DFT results

Task: estimate the ωB97M-V//r2SCAN+rVV10 result for the reaction HfCl4 → HfCl3* + Cl* at a full inhibitor layer of benzoic acid (bound by PhCOOH + OH* → C7H5O2* + H2O; 5.0 per nm²) on a-HfO$_2$ with a surface OH coverage of 6.7 per nm² (supercell area of 1.19 nm²) (remark: not checked against measurements; one patch of a glass that a learned potential made).
Answer: reaction energy (from the separated reactants to the adsorbed products) 1.42 eV

Q: What does transition-state theory on rev-vdW-DF2//r2SCAN+rVV10 give for tricarbonyl(trimethylenemethane)ruthenium adsorbed on a full inhibitor layer of imidazole (bound by imidazole → C3H3N2* + ½ H2; 3.9 per nm²), less one molecule per cell, on clean TiN(100) surface (supercell area of 1.78 nm²) (remark: not checked against measurements; with estimated vibrations)?
A: The Arrhenius activation energy of molecular desorption (250 °C) is 1.05 eV, the log10 of the rate constant of molecular desorption in s⁻¹ (150 °C) is 6.9, the log10 of the rate constant of molecular desorption in s⁻¹ (250 °C) is 9.3 and the log10 of the rate constant of molecular desorption in s⁻¹ (350 °C) is 10.9.

Task: estimate the transition-state theory on optB88-vdW//r2SCAN+rVV10 result for the reaction [C3H2N2]H* + Hf(NMe2)4 → [C3H2N2]Hf(NMe2)3* + HNMe2 (Hf(NMe2)4 = tetrakis(dimethylamido)hafnium) at a full inhibitor layer of imidazole (bound by imidazole → C3H3N2* + ½ H2; 6.1 per nm²) on clean tungsten (110) surface (10 Pa gas pressure, 1.48 nm² cell) (remark: not checked against measurements; with estimated vibrations).
Answer: log10 of the net rate per site in s⁻¹, ignoring competing reactions (150 °C) -12.3, log10 of the net rate per site in s⁻¹, ignoring competing reactions (250 °C) -11.3 and log10 of the net rate per site in s⁻¹, ignoring competing reactions (350 °C) -10.5

Task: estimate the transition-state theory on r2SCAN+rVV10 result for the reaction [C8H17O3P]H* + Hf(NMe2)4 → [C8H17O3P]Hf(NMe2)3* + HNMe2 (Hf(NMe2)4 = tetrakis(dimethylamido)hafnium) at a full inhibitor layer of octylphosphonic acid (bound by OctPO3H2 + OH* → PC8H18O3* + H2O; 4.1 per nm²) on amorphous SiO2 with 4.1 OH per nm² (1.45 nm² cell, gas at 10 Pa) (remark: not checked against measurements; a product has no bond to the surface, and might desorb; one patch of a glass that a learned potential made; the slab has a lower form; with estimated vibrations).
Answer: log10 of the reverse rate constant in s⁻¹ (250 °C) 11.5

Task: estimate the rev-vdW-DF2//r2SCAN+rVV10 result for the reaction Hf(NMe2)4 → Hf(NMe2)3* + NMe2* (Hf(NMe2)4 = tetrakis(dimethylamido)hafnium) at a full inhibitor layer of phenol (bound by phenol → C6H5O* + ½ H2; 2.5 per nm²), less one molecule per cell, on bare Ru(0001) (1.57 nm² cell) (remark: not checked against measurements; the inhibitors move aside, over an unknown barrier).
Answer: transition-state energy (relative to the separated reactants) 0.02 eV, activation barrier (from the adsorbed state) 0.93 eV, shift of the transition-state energy by the inhibitor (inhibited less uninhibited surface, each at its best site) 2.58 eV and reaction energy (from the separated reactants to the adsorbed products) -2.01 eV